Crystal; Symmetry; Method; Result
AsBiCa2O6; Cmc21; r²SCAN; "average Ca Bader charge 1.63 e; average Bi Bader charge 1.89 e; average As Bader charge 2.77 e; average O Bader charge -1.32 e"
Ni3RhTi3; P63/m; r²SCAN; "average Ti Bader charge 1.34 e; average Ni Bader charge -0.69 e; average Rh Bader charge -1.94 e"
AuF6O3Ru2; Cm; r²SCAN; "average Au Bader charge 1.28 e; average Ru Bader charge 2.31 e; average O Bader charge -0.79 e; average F Bader charge -0.59 e"
Ga2MnS3Se; P1; r²SCAN; "average Mn Bader charge 1.21 e; average Ga Bader charge 1.26 e; average Se Bader charge -0.81 e; average S Bader charge -0.97 e"
Fr2S2; Immm; r²SCAN+rVV10; "average Fr Bader charge 0.80 e; average S Bader charge -0.80 e"
C2STi3; P63/mmc; r²SCAN; "average Ti Bader charge 1.71 e; average C Bader charge -1.93 e; average S Bader charge -1.26 e"
Hf2Ni2Zr3; C2/m; r²SCAN; "average Hf Bader charge 0.70 e; average Zr Bader charge 0.82 e; average Ni Bader charge -1.93 e"
AmF7Ge; P21; r²SCAN; "average Am Bader charge 2.40 e; average Ge Bader charge 2.84 e; average F Bader charge -0.75 e"
C6H4N2O6; P21/c; r²SCAN+rVV10; "average C Bader charge 0.36 e; average H Bader charge 0.41 e; average O Bader charge -0.73 e; average N Bader charge 0.30 e"
La2BiNF; I-4m2; r²SCAN; "average La Bader charge 1.87 e; average Bi Bader charge -1.21 e; average N Bader charge -1.70 e; average F Bader charge -0.82 e"
RhGa3; P42/mnm; r²SCAN; "average Rh Bader charge -0.99 e; average Ga Bader charge 0.33 e"
Br5ClCs2Ta; I4mm; r²SCAN+rVV10; "average Cs Bader charge 0.86 e; average Ta Bader charge 2.10 e; average Br Bader charge -0.63 e; average Cl Bader charge -0.64 e"
Cl3La4P2; P-3m1; r²SCAN+rVV10; "average La Bader charge 1.60 e; average P Bader charge -1.91 e; average Cl Bader charge -0.86 e"
BaO3Pd; C2/m; r²SCAN; "average Ba Bader charge 1.63 e; average Pd Bader charge 1.41 e; average O Bader charge -1.01 e"
Sr2Mg3GaSn4; P-4m2; r²SCAN; "average Sr Bader charge 1.41 e; average Mg Bader charge 1.45 e; average Ga Bader charge -0.19 e; average Sn Bader charge -1.74 e"
IrCu5Ga2; Pbam; r²SCAN; "average Ir Bader charge -0.94 e; average Cu Bader charge 0.01 e; average Ga Bader charge 0.44 e"